Computed values

Formula	Space group	System	Method	Remark	Result
SnSi7Ge2	Cm, #8	-	SCAN	doubtful: it includes the strain energy of another functional's geometry	SnGe9–SnSi9 mixing energy (Imm2 endmembers as reference) 17.45 meV per atom
FeNiP	P4/nmm, #129	-	r²SCAN	without LO-TO splitting	highest phonon wavenumber at q = 0 (without LO–TO splitting) 453 cm-1
In2SSe2	Cm, #8	-	SevenNet-0 (machine-learned potential)	-	formation enthalpy -0.5 eV per atom
titanite-type CaSi2O5	C2/c, #15	-	GGA-PBEsol	-	softest optical mode frequency at q = 0 (negative if unstable) 110.6 cm-1; relative permittivity εr (electronic contribution, averaged over directions) 3.324; n_avg (long-wavelength limit, mean over directions) 1.823
chalcopyrite magnesium silicon arsenide	-	biaxially strained by +1.6% in the (100) plane	PET-OMAD-S+D3(BJ) (machine-learned potential)	-	E(ε) − E(0) 2.825 meV per atom; average in-plane stress (tensile positive) 1.184 GPa
Ni5Al3	Cmmm	-	PET-OMat-S (machine-learned potential)	-	mean atomic volume 12 Å³/atom
PdNiO2	R-3m, #166	(0001) plane strained biaxially by +1%, remaining dimensions unchanged	r²SCAN+SOC	-	mean density of states in a window of roughly ±0.2 eV centred on EF 0.599 states/eV per atom; average vF 3.020 10⁵ m/s; E(ε) − E(0) 2.670 meV per atom; average in-plane stress (tensile positive) 3.927 GPa
RuCu7	P4/mmm, #123	-	LDA	-	mean density of states in a window of roughly ±0.2 eV centred on EF 0.764 states/eV per atom
GeSi2	P-3m1	at 0.5 GPa	GGA-PBEsol	-	mean atomic volume 21 Å³/atom
RbTlIn2Se2	P-1, #2	-	r²SCAN	-	highest Γ-point phonon frequency of the simulation cell 181.1 cm-1
V4MoAl	P4/mmm, #123	-	GGA-PBEsol	-	mean atomic volume 14 Å³/atom
TiRhAl5	P4/mmm, #123	-	r²SCAN	-	ρph(300 K) in the ab plane 13.54 uOhm cm; c-axis resistivity due to electron-phonon scattering at 300 K 17.83 uOhm cm; electron-phonon coupling strength λ 0.357; 300 K electron mean free path 10.74 nm
Cd3Hg2S5	R3m, #160	-2% [0001] uniaxial strain	Stillinger-Weber (force field)	-	E(ε) − E(0) 3.070 meV per atom; applied uniaxial stress (σ > 0 for tension) -1.957 GPa
Cs2AgAuTe2	P-6m2	-1% uniaxial strain along [0001]	LDA	-	E(ε) − E(0) 0.382 meV per atom; applied uniaxial stress (σ > 0 for tension) -0.341 GPa
Sc3C	R-3m, #166	-	r²SCAN	-	formation enthalpy -0.4 eV per atom
Fr2CuAgTiTe4	C222, #21	-	HSE06	-	formation enthalpy -0.8 eV per atom
PtNiO4	C2/m, #12	-	HSE06+D3(BJ)	-	calculated bandgap 1.5 eV
BaSr3Sn2S8	C2, #5	-	BEEF-vdW	-	Sr2SnS4–Ba2SnS4 mixing energy (Ama2 endmembers as reference) 0.866 meV per atom
AuIn3As2Te2	P-4m2	+2.25% shear strain between [110] and [001]	GGA-PBEsol	-	softest optical mode frequency at q = 0 (negative if unstable) 19.35 cm-1
InGa2AlAs2P2	P2, #3	-	HSE06	doubtful: it includes the strain energy of another functional's geometry	InGa2AlP4–InGa2AlAs4 mixing energy (P-42m endmembers as reference) 7.312 meV per atom
vanadium monohydride (VH)	Cccm, #66	-	r²SCAN	-	mean density of states in a window of roughly ±0.2 eV centred on EF 0.297 states/eV per atom; average vF 4.529 10⁵ m/s; unscreened plasma energy averaged over polarisation directions 4.960 eV; direction-averaged ρλ 10.71 10⁻¹⁶ Ω m²
Ba2Te2SeS	P1	+2.4% biaxial strain in the (001) plane	HSE06	without LO-TO splitting	highest phonon wavenumber at q = 0 (without LO–TO splitting) 316 cm-1
WRu3Al2	P4/mmm, #123	(100) plane strained biaxially by +2%, remaining dimensions unchanged	HISS	without LO-TO splitting	highest phonon wavenumber at q = 0 (without LO–TO splitting) 384 cm-1
SrIn4Bi2	C2/m, #12	-	HSE06	-	calculated bandgap 0.0 eV
InGa3Sb4	Pmm2	-	HSE06	doubtful: it includes the strain energy of another functional's geometry	formation enthalpy -0.2 eV per atom
Rb3CuI2	Immm, #71	biaxially strained by +1% in the (001) plane	r²SCAN	-	calculated lowest direct bandgap 2.641 eV
Re2S2TeSe	Imm2, #44	-	r²SCAN	-	mean density of states in a window of roughly ±0.4 eV centred on EF 0.147 states/eV per atom; highest Γ-point phonon frequency of the simulation cell 462.1 cm-1; ReSTe–ReSSe mixing energy (F-43m endmembers as reference) 12.88 meV per atom
K2NiF4-type rubidium tetrafluorozincate	I4/mmm, #139	-	MACE-MPA-0 (machine-learned potential)	-	softest optical mode frequency at q = 0 (negative if unstable) 67.65 cm-1
Li4BrCl3	Amm2, #38	-	r²SCAN	-	electron effective mass m* 0.49 m_e
Nb2PtAu	Cmmm, #65	-	HISS	-	mean density of states in a window of roughly ±0.2 eV centred on EF 0.419 states/eV per atom; average vF 6.308 10⁵ m/s
Mg2LaSi2	P4/mmm, #123	-	GGA-PBEsol	doubtful	Drude plasma energy ħω_p along the c axis 2.879 eV; ρλ figure of merit for c-axis transport 36.58 10⁻¹⁶ Ω m²
HfTaZrSi6	P2, #3	-	GGA-PBEsol	-	formation enthalpy -0.6 eV per atom